Calculated properties

crystal; symmetry; functional; result
Sr2HfVO6; C2/m; r2SCAN+U; "linear pressure coefficient of Eg -5.6 meV/GPa; calculated slope of Eg versus the natural logarithm of volume 0.96 eV; d ln M/d ln V 0.48; bulk modulus B 173 GPa"
K3NaAg2P2; Pm; r2SCAN+rVV10; "Ag–P nearest-neighbor distance 2.44 angstrom; Na–P nearest-neighbor distance 3.04 angstrom; K–P nearest-neighbor distance 3.21 angstrom; distance between nearest potassium atoms 3.24 angstrom; K–Na nearest-neighbor distance 3.28 angstrom"
Zr4IrSi; P4/mcc; r2SCAN; "mean Zr Bader volume 18.0 Å^3; mean Ir Bader volume 24.8 Å^3; mean Si Bader volume 22.8 Å^3"
VMnGe; Pnma; r2SCAN; calculated energy band gap 0.0 eV
ScIn7; Fm-3m; r2SCAN; "mean atoms-in-molecules (AIM) charge on Sc 1.40 e; mean atoms-in-molecules (AIM) charge on In -0.20 e"
CoIn4; Im-3m; r2SCAN; "mean Co Bader volume 14.7 Å^3; mean In Bader volume 25.0 Å^3"
NaPbMnO4; Imma; r2SCAN+U; magnitude of the spin contribution to the manganese magnetic moment in the presence of SOC 3.41 μB
CaPd4Sn6; I-42m; r2SCAN; "mean Ca Bader volume 14.6 Å^3; mean Pd Bader volume 20.9 Å^3; mean Sn Bader volume 25.1 Å^3"
La7Sn; Fm-3m; r2SCAN; V/N 34 Å3/atom
ZrRhAl; P-62m; r2SCAN; "absorption cross section per particle volume (C_abs/V) for a small sphere immersed in water, 400 to 700 nm 12 μm²/μm³; absorption cross section per particle volume (C_abs/V) for a small sphere immersed in water, 700 to 1350 nm 5.0 μm²/μm³"
BiFe(AsO4)2; I-4m2; r2SCAN+U; "energy above hull (E_hull) 133 meV/atom; density ρ 5.93 g cm⁻³; SOC-corrected formation energy -1.353 eV per atom"
La2In3Sn3; Pmmm; r2SCAN; "mean atoms-in-molecules (AIM) charge on La 1.29 e; mean atoms-in-molecules (AIM) charge on In -0.28 e; mean atoms-in-molecules (AIM) charge on Sn -0.58 e"